aqueous cleavage of the Si-Si bond of SiH(OH)-SiH2 in the ring SiH(OH)(SiH2)3 (a cluster model of amorphous silicon) by HF2⁻, 3 additional explicit water molecules, 1 M etchant, associative mechanism | ωB97M-V/SMD//B3LYP-D4 (remark: this method missed its lab check) | Gibbs free energy of the product complex relative to the separated reactants at 25 °C: -150.9 kJ mol⁻¹
clean Si(001)-2×1, band of the scissor of SiH2 bonded to C and Ge (one mode per cell) at the reacting site after the step SiH3CH3(g) → SiH2CH3* + H* (at neighbouring atoms of two dimers in one row (bare Si and bare Ge)), 2.4 nm² cell | r2SCAN+rVV10 (remark: not checked against measurements; this method's intensities are noisy on Si and Ge, and weak ones by twofold or more; the product may have lower forms) | infrared band strength per cell for out-of-plane polarisation: 20 km/mol
clean Si-Co-Si trilayer-terminated CoSi₂(111), surface Si atom (bonded to 3 Co and 2 Si, and to O of the adsorbate; 0.2 Å below the adsorbate-free surface's top heavy atom) beside intact adsorbed CF3COOH, coverage 0.91 × 10¹⁴ cm⁻² | r2SCAN on r2SCAN+rVV10 geometries (remark: at best metastable, as a reacted form is lower) | ground-state q_Bader(Si): 0.99 e | final-state Bader charge of Si, including the core-hole charge: 0.22 e
single nickel adatom on the clean (001) face of tetragonal W₂N isostructural with β-Mo₂N | rev-vdW-DF2 (remark: the same calculation in r2SCAN+rVV10 missed its lab check on barriers; the adatom is metastable, as it's lower once it enters or rearranges the surface; the surface is metastable, as it has a lower form) | minimum activation energy for surface diffusion by hopping: 1.063 eV | hopping diffusion barrier E_hop along the next-easiest direction after the easiest: 1.108 eV
gas-phase dissociative electron attachment e⁻ + La(vinyl)Cl2 → La(vinyl)Cl⁻ (rearranged) + Cl | B2GP-PLYP-D3(BJ)//ωB97X-D3(BJ) (remark: not checked against measurements) | thermodynamic energy threshold E_thr at 0 K: 4.50 eV
otherwise clean GaN(10-10) under −3.0% in-plane strain, reaction H* + H* → H2(g) (recombinative desorption) at two bonded surface atoms (Ga-H and N-H), 1.24 nm² surface cell | r2SCAN+rVV10 | R(H-H) in the transition-state geometry, new bond: 0.94 Å | d(Ga–H) at the TS (bond cleaved): 1.86 Å | d(N–H) at the TS (bond cleaved): 1.55 Å | minimum possible magnitude of the imaginary frequency at the saddle point: 1250 cm-1
HfAl in Cmcm, #63, hafnium-site vacancy | r2SCAN (remark: this method missed its lab check on diffusion in compounds; uses lower magnetic states in which it wasn't relaxed) | Em (∥ a): 1.82 eV | activation energy for diffusion along a (formation + migration), stoichiometric crystal at 300 °C: 4.84 eV | migration barrier along c: 1.82 eV | activation energy for diffusion along c (formation + migration), stoichiometric crystal at 300 °C: 4.84 eV
pair of neutral Se and Sn atoms in vacuum, lowest electronic state found, head-on collision, vs. center-of-mass energy | scalar-relativistic Hartree-Fock (remark: not checked against measurements) | r_min(E = 1000 eV): 0.665 Å | r_min(E = 3000 eV): 0.4704 Å
am-Ga₂O₃, Ga atom (neighbours O at 1.84, 1.86 and 1.91 Å; nearest metal Ga at 3.00 Å; 1.6 Å from the defect) with the most spin in its sphere at an O vacancy (charge +1; the missing O was bonded to 3 Ga; nearest metals Ga at 1.6 Å, Ga at 1.9 Å, Ga at 2.3 Å, Ga at 3.0 Å and Ga at 3.7 Å) | LAK on r2SCAN geometries (remark: not checked against measurements; a learned potential made the glass; the isotropic part lacks core polarization; this form is never the stable one in HSE06) | ⁶⁹Ga isotropic hyperfine coupling constant: 2092 MHz | principal ⁶⁹Ga hyperfine coupling constant of smallest magnitude: 2009 MHz | ⁶⁹Ga HFC tensor principal value of intermediate magnitude: 2012 MHz | principal ⁶⁹Ga hyperfine coupling constant of largest magnitude: 2255 MHz
a-InGaO (In:Ga = 1:2), Ga atom (bonded to 4 O; 3.31 Å from the defect) at an O vacancy (charge 0; the missing O was bonded to 4 Ga; nearest metals Ga at 1.8 Å, Ga at 2.1 Å, Ga at 2.3 Å, Ga at 2.3 Å and Ga at 3.2 Å) | r2SCAN (remark: not checked against measurements; a learned potential made the glass; with the core hole its sign may differ) | initial-state gallium 1s core-electron binding energy minus its mean value in the film without defects: 0.30 eV | change in the atom's initial-state Ga 1s binding energy on introducing the defect: 0.14 eV
pair of neutral Sn and Sb atoms in vacuum, pair energy minus the sum of the isolated-atom energies, lowest state found | scalar-relativistic ωB97M-V (remark: not checked against measurements) | pair potential V(r) at r = 0.35 Å: 9396.3 eV | pair potential V(r) at r = 0.4 Å: 6554.7 eV | pair potential V(r) at r = 0.45 Å: 4767.5 eV | pair potential V(r) at r = 0.5 Å: 3544.8 eV | pair potential V(r) at r = 0.6 Å: 2013.8 eV | pair potential V(r) at r = 0.7 Å: 1175.1 eV
ZnO, substitutional gold on the zinc site, charge state -1, off-center Au, phonon-carrier scattering neglected, directionally averaged | PBEsol (partly with r2SCAN force constants) + T-matrix and Boltzmann transport (remark: the same calculation in r2SCAN missed its lab check on dopants that give free carriers; the defect's scattering is probably a little low) | n_defect for a 10% reduction in κL at room temperature: 4.6e+18 per cm³ | n_defect for a 50% reduction in κL at room temperature: 9.4e+19 per cm³